DFT results

When the SnSi₂ (101) surface in I4₁/amd (12.0 Å slab, dangling bonds saturated with H) is calculated with PBE, the conduction band minimum below the vacuum level is 3.80 eV.
When the Na₄OBr₂ (001) surface in I4/mmm (slab thickness = 14.5 Å) is calculated with HSE06@PBE, the conduction band minimum below the vacuum level is 1.66 eV.